{"compound": "amorphous In-Ga oxide (In:Ga = 3:1)", "system": "nearest metal to an H on metal at an O vacancy holding two H (charge +2)", "method": "r2SCAN ΔSCF", "remark": "not checked against measurements; a learned potential made the glass; some sites include a lasting rearrangement of the glass", "1σ spread of the Ga 2p core-level binding-energy shift over 5 sites where that atom is Ga [eV]": 0.27}
{"compound": "a-InGaZnO (In:Ga:Zn = 1:3:6)", "system": "metal with a share of the trapped electrons at an O vacancy holding one H (charge -1; with two electrons trapped on metals)", "method": "HSE06 on r2SCAN geometries", "remark": "such values missed their lab check; a learned potential made the glass; some sites may ionize in a larger cell; some sites aren't minima in HSE06; some sites include a lasting rearrangement of the glass; most sites are probably less stable than at charge +1", "mean abs(C_Q) of ⁷¹Ga for 23 sites with Ga as that atom [MHz]": 20.8, "lowest absolute value of e²qQ/h (C_Q) for ⁷¹Ga among 23 such sites occupied by gallium [MHz]": 8.3, "⁷¹Ga QCC magnitude (C_Q), max. of 23 sites where the metal is Ga [MHz]": 31.2, "site-to-site variation (1σ) in the magnitude of the ⁷¹Ga nuclear quadrupole coupling constant C_Q among 23 gallium sites [MHz]": 6.0}